Relaxed structures from a DFT study of Bi on C's site in SiC (P63mc)

They can include metastable forms and reference structures, such as a clean host or a free molecule. Learned potentials proposed many of the starting structures, and made any amorphous part.

A periodic cell (BiC47Si48, charge +5), relaxed in r2SCAN with forces of up to 0.29 eV/Å left:
96
Lattice="0 0 10.0772 9.2335 5.3309 0 0 10.6619 0" pbc="T T T"
Si 4.607 2.66 0.021
Si 0.002 5.346 0.016
Si 3.078 5.34 0.001
Si 6.109 5.302 0.019
Si 4.632 7.99 0.014
Si 6.162 10.655 0.001
Si 7.647 13.299 0.021
Bi 9.117 5.268 1.497
C 1.591 2.732 1.894
C 4.605 2.658 1.908
C 6.032 5.325 1.914
C 3.051 5.353 1.885
C 1.515 7.992 1.897
C 4.617 7.989 1.905
C 7.676 7.982 1.895
C 6.151 10.624 1.885
C 3.146 10.675 1.894
C 9.228 10.667 1.906
C 7.623 13.215 1.916
Si 1.549 4.519 2.546
Si 4.684 9.741 2.547
Si 3.098 1.792 2.562
Si 4.532 4.43 2.553
Si 3.125 7.077 2.56
Si 6.131 7.088 2.568
Si 7.691 9.826 2.559
Si 6.1 12.366 2.552
Si 9.202 12.424 2.569
Si 0.049 2.23 2.691
Si 1.953 9.582 2.699
Si 7.295 14.865 2.687
C 3.08 1.779 4.439
C 4.599 4.437 4.438
C 1.537 4.457 4.425
C 3.079 7.107 4.436
C 6.149 7.101 4.447
C 4.626 9.764 4.426
C 7.694 9.775 4.435
C 6.142 12.426 4.438
C 9.224 12.436 4.447
C 0.008 1.796 4.472
C 1.558 9.77 4.474
C 7.664 15.085 4.502
Si 9.224 5.327 5.033
Si 1.583 2.703 5.066
Si 4.619 2.666 5.07
Si 0 5.326 5.07
Si 3.074 5.331 5.069
Si 6.108 5.337 5.08
Si 1.535 7.951 5.071
Si 4.613 7.998 5.07
Si 7.655 8.016 5.069
Si 3.132 10.683 5.067
Si 6.154 10.658 5.069
Si 7.676 13.281 5.081
C 1.557 2.713 6.926
C 4.621 2.667 6.949
C 0.004 5.33 6.947
C 3.079 5.34 6.944
C 1.559 7.982 6.948
C 4.619 8 6.947
C 7.694 8.019 6.947
C 3.128 10.653 6.927
C 6.165 10.658 6.944
C 6.124 5.322 6.959
C 0.014 10.669 7.035
C 7.672 13.302 6.959
Si 1.696 0.979 7.476
Si 7.591 6.275 7.486
Si 9.23 14.096 7.485
Si 0.01 3.572 7.575
Si 3.107 3.582 7.58
Si 1.544 6.196 7.582
Si 4.592 6.235 7.585
Si 3.099 8.883 7.575
Si 6.139 8.9 7.581
Si 7.696 11.519 7.586
Si 4.656 11.56 7.58
Si 6.142 14.206 7.59
Si 0.059 10.693 9.027
C 1.611 0.93 9.383
C 0.01 3.565 9.468
C 3.09 3.567 9.468
C 1.538 6.228 9.471
C 4.619 6.225 9.47
C 7.699 6.217 9.487
C 0.001 8.885 9.486
C 3.093 8.887 9.468
C 6.163 8.879 9.469
C 7.7 11.547 9.471
C 4.633 11.553 9.469
C 6.15 14.211 9.478
Si 1.553 2.71 10.066
Si 1.581 7.988 10.072
Si 7.709 8.037 10.071
Si 3.12 10.651 10.064

A periodic cell (BiC47Si48, charge +5, atomic moments summing to 1.4 μB), relaxed in r2SCAN with forces of up to 0.11 eV/Å left:
96
Lattice="0 0 10.0772 9.2335 5.3309 0 0 10.6619 0" pbc="T T T"
Si 0.001 5.344 0.007
Si 4.627 7.99 0.007
Si 4.606 13.32 0.008
Bi 9.216 5.351 1.498
C 1.571 2.718 1.895
C 4.607 2.663 1.897
C 3.071 5.334 1.878
C 6.086 5.342 1.896
C 1.557 7.94 1.886
C 4.619 7.995 1.897
C 7.648 8.055 1.896
C 3.134 10.67 1.889
C 6.152 10.663 1.878
C 9.231 10.671 1.898
C 7.67 13.273 1.891
Si 4.548 4.425 2.541
Si 1.552 4.511 2.537
Si 3.128 7.06 2.537
Si 4.684 9.754 2.537
Si 7.676 9.844 2.541
Si 6.104 12.395 2.537
Si 3.088 1.788 2.557
Si 6.137 7.119 2.559
Si 9.229 12.422 2.555
Si 7.304 4.223 2.686
Si 9.226 7.55 2.686
Si 1.927 9.547 2.67
C 3.075 1.779 4.434
C 4.605 4.438 4.423
C 1.538 4.453 4.42
C 3.085 7.102 4.418
C 6.152 7.11 4.438
C 4.623 9.77 4.419
C 7.692 9.785 4.424
C 6.144 12.433 4.419
C 9.23 12.437 4.433
C 7.668 4.43 4.476
C 9.23 7.136 4.481
C 1.554 9.763 4.459
Si 9.232 5.332 5.027
Si 1.575 2.7 5.066
Si 4.617 2.667 5.061
Si -0.001 5.327 5.06
Si 3.076 5.332 5.06
Si 6.107 5.35 5.068
Si 1.546 7.946 5.058
Si 4.612 8 5.06
Si 7.655 8.029 5.069
Si 3.123 10.681 5.06
Si 6.153 10.662 5.06
Si 7.683 13.276 5.064
C 1.55 2.7 6.935
C 0.001 5.329 6.938
C 3.081 5.331 6.937
C 6.127 5.323 6.943
C 1.563 7.971 6.927
C 4.616 7.997 6.938
C 7.686 8.024 6.944
C 3.111 10.653 6.929
C 6.157 10.66 6.937
C 4.618 13.327 6.938
C 7.669 13.3 6.931
C 0.002 10.658 7.027
Si 1.665 0.961 7.479
Si 7.587 6.282 7.48
Si 0.001 8.736 7.478
Si 0.003 3.571 7.571
Si 3.103 3.572 7.573
Si 1.545 6.19 7.569
Si 4.592 6.231 7.574
Si 3.093 8.876 7.564
Si 6.133 8.901 7.574
Si 7.691 11.52 7.572
Si 4.646 11.559 7.57
Si 6.143 14.205 7.571
Si 0.016 10.648 9.028
C 0.002 8.845 9.422
C 1.571 11.567 9.433
C 0.002 3.563 9.462
C 3.084 3.557 9.461
C 1.542 6.212 9.457
C 4.617 6.222 9.461
C 7.687 6.223 9.473
C 3.086 8.881 9.457
C 6.152 8.886 9.46
C 7.696 11.545 9.459
C 4.623 11.551 9.458
C 6.148 14.21 9.461
Si 1.54 2.711 10.068
Si 3.079 5.33 10.072
Si 6.114 5.303 10.072
Si 1.577 7.971 10.057
Si 7.696 8.047 10.071
Si 3.119 10.639 10.062
Si 6.157 10.662 10.072
Si 7.657 13.304 10.063

A periodic cell (BiC47Si48, charge +4, atomic moments summing to 0.7 μB), relaxed in r2SCAN with forces of up to 0.54 eV/Å left:
96
Lattice="0 0 10.0772 9.2335 5.3309 0 0 10.6619 0" pbc="T T T"
Si 1.548 2.708 0.001
Si 4.609 2.66 0.02
Si 0.002 5.342 0.019
Si 3.079 5.334 0.01
Si 6.113 5.307 0.017
Si 1.577 7.978 0.002
Si 4.627 7.992 0.018
Si 7.699 8.04 0.005
Si 6.159 10.659 0.01
Si 7.655 13.302 0.016
Bi 9.17 5.319 1.605
C 1.591 2.744 1.9
C 4.608 2.661 1.908
C 3.065 5.34 1.89
C 6.042 5.331 1.911
C 1.559 7.941 1.902
C 4.62 7.992 1.907
C 7.654 8.046 1.903
C 6.153 10.646 1.89
C 3.166 10.67 1.899
C 9.231 10.667 1.907
C 7.636 13.227 1.911
Si 4.54 4.431 2.544
Si 1.556 4.512 2.54
Si 3.124 7.064 2.546
Si 4.686 9.752 2.541
Si 7.679 9.834 2.547
Si 6.107 12.377 2.542
Si 3.093 1.789 2.557
Si 6.137 7.102 2.56
Si 9.217 12.424 2.56
Si 0.023 2.2 2.658
Si 1.922 9.576 2.659
Si 7.326 14.888 2.657
C 3.077 1.777 4.439
C 4.601 4.436 4.432
C 1.538 4.456 4.426
C 3.085 7.103 4.43
C 6.154 7.104 4.443
C 4.628 9.766 4.426
C 7.694 9.782 4.432
C 6.143 12.428 4.431
C 9.229 12.439 4.443
C 0.004 1.802 4.473
C 7.664 4.424 4.49
C 1.56 9.764 4.468
Si 9.228 5.328 5.031
Si 1.575 2.699 5.066
Si 4.618 2.666 5.066
Si 0 5.33 5.066
Si 3.076 5.331 5.069
Si 6.112 5.338 5.073
Si 1.544 7.954 5.066
Si 4.615 7.996 5.066
Si 7.662 8.021 5.067
Si 3.126 10.677 5.064
Si 6.156 10.66 5.069
Si 7.679 13.284 5.073
C 1.553 2.701 6.934
C 0.002 5.33 6.946
C 3.079 5.334 6.946
C 1.559 7.978 6.942
C 4.617 7.997 6.945
C 7.69 8.021 6.945
C 3.116 10.655 6.932
C 6.16 10.659 6.946
C 4.62 13.328 6.946
C 7.674 13.303 6.949
C 6.126 5.324 6.95
C 0.007 10.664 7.041
Si 1.669 0.963 7.493
Si 7.593 6.277 7.496
Si 0 8.761 7.499
Si 0.006 3.569 7.576
Si 3.103 3.574 7.581
Si 1.544 6.195 7.581
Si 4.594 6.231 7.584
Si 3.094 8.881 7.574
Si 6.138 8.899 7.581
Si 7.694 11.523 7.584
Si 4.648 11.56 7.58
Si 6.145 14.208 7.583
Si 0.029 10.673 9.094
C 1.591 11.579 9.416
C 0.006 3.562 9.469
C 3.088 3.562 9.468
C 1.541 6.218 9.468
C 4.615 6.225 9.469
C 7.68 6.228 9.472
C 0.002 8.861 9.46
C 3.087 8.885 9.467
C 6.156 8.885 9.468
C 7.699 11.544 9.469
C 4.63 11.553 9.467
C 6.152 14.212 9.474
Si 3.119 10.648 10.075

A periodic cell (BiC47Si48, charge +4, atomic moments summing to 2.2 μB), relaxed in r2SCAN with forces of up to 0.13 eV/Å left:
96
Lattice="0 0 10.0772 9.2335 5.3309 0 0 10.6619 0" pbc="T T T"
Si 4.609 2.661 0.004
Si 0 5.34 0.003
Si 4.624 7.992 0.003
Bi 0.003 10.66 1.587
C 1.57 2.713 1.893
C 4.609 2.661 1.894
C -0.001 5.338 1.894
C 3.075 5.332 1.876
C 6.099 5.34 1.889
C 1.561 7.94 1.889
C 4.622 7.993 1.894
C 7.655 8.044 1.889
C 3.134 10.665 1.892
C 6.155 10.659 1.875
C 7.672 13.275 1.89
Si 4.555 4.426 2.533
Si 1.554 4.507 2.532
Si 3.125 7.062 2.533
Si 4.68 9.755 2.532
Si 7.678 9.838 2.533
Si 6.109 12.394 2.533
Si 3.088 1.784 2.555
Si -0.001 7.092 2.554
Si 6.141 7.116 2.554
Si 7.315 4.224 2.702
Si 9.229 7.543 2.701
Si 1.911 9.555 2.699
C 3.075 1.776 4.434
C 4.605 4.437 4.415
C 1.539 4.454 4.416
C -0.001 7.108 4.434
C 3.087 7.101 4.416
C 6.155 7.108 4.433
C 4.625 9.768 4.415
C 7.693 9.786 4.416
C 6.144 12.432 4.415
C 7.662 4.424 4.491
C 9.231 7.143 4.493
C 1.568 9.755 4.492
Si 0.001 0 5.049
Si 1.573 2.7 5.071
Si 4.616 2.666 5.057
Si 0 5.329 5.057
Si 3.077 5.331 5.057
Si 6.106 5.345 5.07
Si 1.551 7.948 5.07
Si 4.615 7.998 5.057
Si 7.658 8.032 5.07
Si 3.124 10.675 5.071
Si 6.154 10.661 5.057
Si 7.682 13.278 5.07
C 1.551 2.699 6.931
C 4.618 2.666 6.936
C 0 5.329 6.936
C 3.078 5.331 6.935
C 6.12 5.324 6.929
C 1.561 7.969 6.93
C 4.615 7.997 6.936
C 7.682 8.03 6.929
C 3.113 10.655 6.931
C 6.155 10.662 6.935
C 7.671 13.3 6.929
C 9.232 5.33 7.024
Si 1.647 0.951 7.487
Si 7.587 6.282 7.486
Si 0 8.759 7.486
Si 6.145 3.548 7.563
Si 0 3.567 7.564
Si 3.098 3.57 7.571
Si 1.543 6.194 7.57
Si 4.594 6.229 7.57
Si 3.089 8.879 7.564
Si 6.136 8.9 7.57
Si 7.692 11.525 7.57
Si 4.64 11.56 7.57
Si 9.232 5.33 9.155
C 1.591 0.919 9.396
C 7.644 6.249 9.392
C 0 8.825 9.392
C 0.001 3.561 9.457
C 3.084 3.559 9.46
C 6.151 3.551 9.456
C 1.541 6.212 9.459
C 4.611 6.223 9.459
C 3.084 8.882 9.456
C 6.15 8.89 9.458
C 7.694 11.544 9.459
C 4.624 11.553 9.46
Si 1.54 2.7 10.06
Si 3.078 5.332 10.07
Si 6.126 5.315 10.057
Si 1.568 7.978 10.056
Si 7.692 8.031 10.056
Si 3.108 10.645 10.06
Si 6.156 10.662 10.07
Si 7.665 13.31 10.058

A periodic cell (BiC47Si48, charge +5), relaxed in r2SCAN with forces of up to 0.34 eV/Å left:
96
Lattice="0 0 10.0772 9.2335 5.3309 0 0 10.6619 0" pbc="T T T"
Si 0.003 5.336 0.001
Si 6.153 5.328 0.007
Si 1.55 7.98 0.015
Si 4.6 7.998 0.013
Si 3.084 10.66 0.001
Si 6.148 10.677 0.011
Si 7.69 13.31 0.015
C 1.625 2.716 1.766
C 7.667 8.019 1.833
C 0.006 10.627 1.839
C 0.005 5.329 1.898
C 3.099 5.343 1.879
C 6.166 5.335 1.901
C 1.543 7.99 1.896
C 4.616 8.005 1.893
C 3.079 10.667 1.897
C 6.152 10.666 1.893
C 4.638 13.338 1.879
C 7.701 13.319 1.895
Si 0.056 1.813 1.967
Si 4.626 4.447 2.503
Si 1.565 4.466 2.465
Si 0.004 7.106 2.514
Si 3.084 7.116 2.499
Si 6.142 7.109 2.491
Si 1.552 9.762 2.49
Si 4.617 9.776 2.512
Si 7.691 9.789 2.487
Si 3.11 12.448 2.464
Si 6.165 12.437 2.5
Si 7.689 15.088 2.496
C 4.62 4.445 4.404
C 1.556 4.486 4.389
C 3.067 7.124 4.393
C 6.101 7.099 4.407
Bi 9.229 7.09 4.352
C 1.541 9.768 4.406
C 4.602 9.772 4.412
C 7.693 9.775 4.406
C 3.115 12.43 4.388
C 6.158 12.415 4.393
C 9.225 12.428 4.414
C 7.657 15.048 4.409
Si 3.129 5.387 5.043
Si 4.688 13.345 5.044
Si 0 5.34 5.067
Si 6.135 5.316 5.066
Si 1.531 7.928 5.065
Si 4.541 8.02 5.059
Si 3.082 10.657 5.067
Si 6.09 10.69 5.064
Si 7.673 13.25 5.058
Si 2.019 2.948 5.226
Si 7.246 8.221 5.273
Si 9.199 15.5 5.277
C 1.527 2.657 6.948
C 3.082 5.341 6.913
C 6.148 5.324 6.931
C 1.534 7.987 6.935
C 4.6 7.999 6.933
C 3.078 10.656 6.93
C 6.146 10.66 6.934
C 9.231 10.664 6.929
C 4.628 13.322 6.913
C 7.691 13.308 6.934
C 7.649 8.01 7.024
C 9.224 15.935 7.034
Si 3.162 3.601 7.588
Si 1.54 6.209 7.576
Si 4.623 6.229 7.578
Si 7.659 6.194 7.592
Si 3.064 8.881 7.582
Si 6.083 8.919 7.631
Si 9.217 8.919 7.575
Si 1.559 11.515 7.575
Si 7.686 11.538 7.581
Si 4.609 11.553 7.577
Si 9.228 14.134 7.637
Si 6.169 14.212 7.578
C 1.546 0.892 9.446
C 0.006 3.558 9.445
C 3.122 3.579 9.426
C 1.545 6.212 9.457
C 4.627 6.229 9.458
C 7.692 6.216 9.46
C 0.001 8.84 9.483
C 3.069 8.886 9.464
C 6.12 8.905 9.478
C 7.692 11.541 9.463
C 4.614 11.557 9.457
C 6.171 14.217 9.458
Si 1.595 2.698 9.977
Si 7.664 8.014 10.002
Si 0.001 10.626 10.003
Si 3.092 5.35 10.072
Si 4.641 13.329 10.071

A periodic cell (BiC47Si48, charge +4, atomic moments summing to 0.7 μB), relaxed in r2SCAN with forces of up to 0.33 eV/Å left:
96
Lattice="0 0 10.0772 9.2335 5.3309 0 0 10.6619 0" pbc="T T T"
Si 6.158 5.331 0.003
Si 1.549 7.979 0.008
Si 4.601 8.001 0.006
Si 6.147 10.677 0.006
Si 7.692 13.309 0.009
C 1.615 2.709 1.77
C 7.656 8.022 1.802
C 0.004 10.614 1.806
C 0.006 5.326 1.894
C 3.098 5.343 1.882
C 6.167 5.336 1.898
C 1.541 7.989 1.892
C 4.614 8.005 1.888
C 3.077 10.668 1.893
C 6.152 10.665 1.89
C 4.637 13.337 1.882
C 7.701 13.317 1.89
Si 0.037 1.799 1.971
Si 4.627 4.447 2.506
Si 1.564 4.461 2.475
Si 0.003 7.103 2.511
Si 3.083 7.115 2.499
Si 6.143 7.114 2.487
Si 1.544 9.765 2.48
Si 4.614 9.777 2.509
Si 7.691 9.78 2.478
Si 6.163 12.437 2.499
Si 3.105 12.45 2.473
Si 7.693 15.087 2.491
C 4.622 4.446 4.405
C 1.576 4.502 4.396
C 3.067 7.128 4.393
C 6.085 7.103 4.405
Bi 9.23 7.102 4.367
C 1.536 9.774 4.402
C 4.6 9.774 4.409
C 7.696 9.768 4.401
C 3.14 12.44 4.395
C 6.162 12.414 4.393
C 9.226 12.423 4.41
C 7.651 15.035 4.407
Si 3.122 5.383 5.043
Si 4.68 13.34 5.043
Si 0.01 5.333 5.06
Si 6.134 5.315 5.061
Si 1.53 7.931 5.059
Si 4.537 8.02 5.053
Si 3.08 10.669 5.06
Si 6.091 10.69 5.059
Si 7.673 13.246 5.053
Si 1.961 2.915 5.219
Si 7.243 8.211 5.266
Si 9.187 15.504 5.266
C 0.001 5.332 6.925
C 3.089 5.344 6.917
C 6.151 5.326 6.927
C 1.537 7.986 6.929
C 4.601 8.002 6.929
C 3.08 10.66 6.925
C 6.147 10.663 6.928
C 4.634 13.329 6.917
C 7.692 13.308 6.929
C 1.571 2.683 6.987
C 7.651 8.013 7.017
C 9.228 15.937 7.023
Si 0 3.583 7.571
Si 3.151 3.595 7.597
Si 1.546 6.207 7.573
Si 4.622 6.229 7.573
Si 7.663 6.197 7.585
Si 3.064 8.885 7.575
Si 6.085 8.921 7.623
Si 1.563 11.532 7.57
Si 7.69 11.537 7.575
Si 4.61 11.56 7.572
Si 9.23 14.133 7.626
Si 6.169 14.212 7.574
C 0.006 3.558 9.439
C 3.13 3.583 9.44
C 7.693 6.217 9.449
C 1.546 11.552 9.44
C 1.548 6.211 9.456
C 4.63 6.232 9.456
C 0.003 8.835 9.468
C 3.069 8.887 9.458
C 6.117 8.909 9.465
C 7.694 11.539 9.458
C 4.615 11.56 9.456
C 6.174 14.218 9.457
Si 1.595 2.697 9.983
Si 7.66 8.018 9.996
Si 0.002 10.619 9.997
Si 0.004 5.332 10.075
Si 3.097 5.348 10.076
Si 3.081 10.663 10.074
Si 4.642 13.334 10.076

A periodic cell (BiC47Si48, charge +4, atomic moments summing to 2.2 μB), relaxed in r2SCAN with forces of up to 0.18 eV/Å left:
96
Lattice="0 0 10.0772 9.2335 5.3309 0 0 10.6619 0" pbc="T T T"
Si 0.001 5.337 0
Si 3.091 5.346 0.005
Si 6.152 5.328 0.002
Si 1.549 7.977 0.003
Si 4.599 7.998 0.004
Si 3.084 10.658 0
Si 6.145 10.678 0.003
Si 4.638 13.329 0.005
Si 7.688 13.31 0.004
C 1.584 2.69 1.826
C 7.651 8.022 1.824
C 0.001 10.61 1.824
C 4.628 2.673 1.886
C 0 5.325 1.895
C 3.09 5.335 1.886
C 6.162 5.334 1.898
C 1.539 7.981 1.883
C 4.607 8.004 1.885
C 3.073 10.664 1.895
C 6.143 10.668 1.883
C 7.697 13.314 1.885
Si 9.232 7.106 1.951
Si 4.621 4.444 2.512
Si 1.553 4.465 2.49
Si 0 7.103 2.511
Si 3.079 7.108 2.503
Si 6.128 7.11 2.49
Si 1.553 9.745 2.487
Si 4.613 9.775 2.511
Si 7.678 9.798 2.487
Si 3.105 12.438 2.489
Si 6.156 12.439 2.503
Si 7.683 15.078 2.49
C 4.626 4.447 4.41
C 1.57 4.497 4.403
C 0 7.098 4.409
C 3.078 7.108 4.395
C 6.092 7.111 4.405
Bi 9.231 7.111 4.382
C 1.578 9.712 4.402
C 4.609 9.777 4.41
C 7.66 9.836 4.402
C 3.141 12.436 4.403
C 6.156 12.438 4.395
C 7.666 15.047 4.405
Si 3.13 5.379 5.048
Si 1.555 7.92 5.048
Si 4.545 8.019 5.046
Si 6.098 10.714 5.048
Si 4.685 13.348 5.049
Si 7.679 13.253 5.046
Si 0 5.344 5.058
Si 6.146 5.325 5.058
Si 3.09 10.654 5.058
Si 1.976 2.917 5.23
Si 7.263 8.252 5.222
Si 0.006 10.157 5.223
C 0.001 5.335 6.926
C 3.09 5.338 6.926
C 6.154 5.329 6.926
C 1.542 7.982 6.926
C 4.606 8.001 6.925
C 3.083 10.659 6.927
C 6.145 10.67 6.926
C 4.63 13.333 6.926
C 7.694 13.314 6.925
C 1.57 2.682 6.997
C 7.665 8.015 6.993
C 0.002 10.625 6.993
Si 0 3.589 7.569
Si 3.147 3.592 7.61
Si 1.547 6.209 7.572
Si 4.624 6.23 7.572
Si 7.668 6.203 7.569
Si 0.003 8.807 7.607
Si 3.069 8.883 7.571
Si 6.092 8.924 7.607
Si 1.57 11.531 7.569
Si 7.689 11.541 7.571
Si 4.613 11.56 7.572
Si 6.169 14.215 7.572
C 0.002 3.557 9.447
C 7.693 6.217 9.447
C 1.544 11.548 9.447
C 3.116 3.575 9.464
C 1.546 6.209 9.456
C 4.625 6.228 9.457
C 0.001 8.841 9.46
C 3.069 8.885 9.455
C 6.12 8.906 9.46
C 7.692 11.541 9.455
C 4.612 11.56 9.456
C 6.168 14.217 9.457
Si 1.576 2.686 9.994
Si 7.657 8.018 9.993
Si 0.001 10.617 9.993

A periodic cell (BiC47Si48, charge +5), relaxed in HSE06 with forces of up to 0.17 eV/Å left:
96
Lattice="0 0 10.0772 9.2335 5.3309 0 0 10.6619 0" pbc="T T T"
Si 0.001 5.332 0
Si 6.156 5.33 0.003
Si 3.092 5.351 0.003
Si 1.548 7.977 0.009
Si 4.596 7.999 0.009
Si 3.08 10.661 0
Si 6.144 10.678 0.007
Si 4.641 13.328 0.003
Si 7.689 13.307 0.011
C 1.61 2.707 1.765
C 7.649 8.027 1.79
C 0.003 10.608 1.795
Si 0.021 1.795 1.943
C 4.63 2.673 1.89
C 0.003 5.325 1.898
C 3.093 5.338 1.89
C 6.165 5.335 1.9
C 1.539 7.988 1.894
C 4.612 8.004 1.894
C 3.075 10.666 1.897
C 6.149 10.665 1.893
C 7.698 13.318 1.896
Si 3.091 1.785 2.46
Si 1.555 4.45 2.462
Si 4.625 4.447 2.503
Si 0.002 7.102 2.508
Si 3.079 7.113 2.492
Si 6.148 7.115 2.475
Si 1.54 9.764 2.474
Si 4.613 9.777 2.506
Si 7.686 9.778 2.472
Si 6.16 12.436 2.493
Si 7.698 15.093 2.478
Bi 0.014 1.775 4.325
C 1.526 4.436 4.393
C 4.625 4.447 4.406
C 3.07 7.117 4.39
C 6.152 7.103 4.401
C 1.543 9.783 4.399
C 4.606 9.773 4.409
C 7.707 9.766 4.398
C 3.062 12.425 4.391
C 6.157 12.425 4.391
C 9.228 12.428 4.41
C 7.689 15.096 4.404
Si 3.135 5.378 5.05
Si 6.146 5.323 5.069
Si 1.535 7.923 5.063
Si 4.546 8.022 5.056
Si 3.083 10.651 5.07
Si 6.087 10.698 5.063
Si 9.229 10.672 5.07
Si 7.682 13.255 5.055
Si 4.686 13.354 5.051
Si 2.052 2.961 5.309
Si 7.231 8.258 5.303
Si 9.228 15.467 5.307
C 3.081 5.335 6.917
C 6.149 5.325 6.93
C 1.536 7.986 6.929
C 4.605 7.998 6.925
C 3.082 10.656 6.93
C 6.147 10.662 6.928
C 9.232 10.666 6.93
C 4.623 13.326 6.917
C 7.692 13.314 6.926
C 1.549 2.67 7
C 7.656 8.014 7.03
C 9.231 15.942 7.037
Si 3.167 3.604 7.623
Si 1.542 6.211 7.579
Si 4.623 6.23 7.578
Si 7.659 6.196 7.595
Si 3.066 8.88 7.579
Si 6.079 8.923 7.633
Si 9.225 8.924 7.589
Si 1.57 11.521 7.59
Si 7.686 11.541 7.579
Si 4.612 11.555 7.579
Si 9.231 14.128 7.637
Si 6.17 14.213 7.578
C 0.003 3.558 9.448
C 1.545 11.55 9.449
C 3.129 3.582 9.451
C 1.545 6.209 9.458
C 4.626 6.228 9.458
C 7.692 6.218 9.453
C 0.001 8.829 9.472
C 3.068 8.886 9.46
C 6.109 8.911 9.468
C 7.692 11.539 9.46
C 4.612 11.559 9.458
C 6.17 14.217 9.459
Si 1.589 2.694 9.979
Si 7.651 8.021 9.993
Si 0 10.613 9.995

A periodic cell (BiC47Si48, charge +4, net moment 1 μB), relaxed in HSE06:
96
Lattice="0 0 10.0772 9.2335 5.3309 0 0 10.6619 0" pbc="T T T"
Si 3.096 5.349 0.001
Si 6.157 5.33 0.001
Si 1.548 7.979 0.007
Si 4.599 8.001 0.005
Si 6.147 10.677 0.005
Si 4.642 13.333 0.001
Si 7.691 13.308 0.007
C 1.61 2.706 1.772
C 7.65 8.023 1.789
C 0.001 10.609 1.792
C 0.005 5.325 1.895
C 3.095 5.341 1.886
C 6.166 5.335 1.898
C 1.54 7.991 1.893
C 4.613 8.004 1.889
C 3.076 10.668 1.894
C 6.152 10.663 1.892
C 4.634 13.335 1.886
C 7.699 13.317 1.89
Si 0.024 1.792 1.962
Si 4.625 4.447 2.506
Si 1.561 4.456 2.475
Si 0.001 7.101 2.508
Si 3.08 7.115 2.497
Si 6.146 7.114 2.481
Si 1.538 9.769 2.474
Si 4.612 9.777 2.506
Si 7.691 9.773 2.472
Si 3.099 12.45 2.473
Si 6.162 12.435 2.497
Si 7.695 15.089 2.485
Bi 0.005 1.773 4.337
C 4.623 4.446 4.406
C 1.571 4.492 4.397
C 3.067 7.13 4.391
C 6.104 7.102 4.403
C 1.53 9.795 4.398
C 4.601 9.773 4.408
C 7.712 9.75 4.397
C 3.126 12.44 4.396
C 6.162 12.413 4.391
C 9.226 12.425 4.409
C 7.658 15.048 4.406
Si 3.124 5.382 5.044
Si 4.679 13.342 5.045
Si 0.012 5.333 5.061
Si 6.137 5.316 5.061
Si 1.529 7.933 5.057
Si 4.538 8.021 5.052
Si 3.081 10.67 5.061
Si 6.09 10.689 5.058
Si 7.674 13.247 5.051
Si 1.971 2.921 5.246
Si 7.228 8.222 5.284
Si 9.189 15.489 5.282
C 0.003 5.332 6.926
C 3.089 5.342 6.918
C 6.152 5.327 6.927
C 1.538 7.988 6.926
C 4.605 8.001 6.926
C 3.081 10.661 6.926
C 6.15 10.662 6.926
C 4.632 13.329 6.918
C 7.693 13.311 6.926
C 1.578 2.687 7.003
C 7.656 8.012 7.021
C 9.229 15.942 7.027
Si 0.004 3.585 7.576
Si 3.155 3.597 7.607
Si 1.548 6.21 7.572
Si 4.623 6.229 7.573
Si 7.663 6.197 7.587
Si 3.067 8.886 7.574
Si 6.084 8.923 7.625
Si 1.567 11.535 7.576
Si 7.692 11.538 7.574
Si 4.613 11.56 7.572
Si 9.232 14.132 7.628
Si 6.169 14.212 7.573
C 0.005 3.557 9.442
C 3.133 3.584 9.448
C 7.693 6.217 9.448
C 1.545 11.552 9.443
C 1.548 6.211 9.456
C 4.629 6.232 9.456
C 0.003 8.832 9.466
C 3.069 8.887 9.457
C 6.114 8.911 9.463
C 7.694 11.539 9.457
C 4.615 11.56 9.456
C 6.173 14.218 9.456
Si 1.594 2.696 9.984
Si 7.656 8.019 9.991
Si 0.001 10.615 9.992
Si 0.004 5.331 10.074
Si 3.081 10.663 10.074
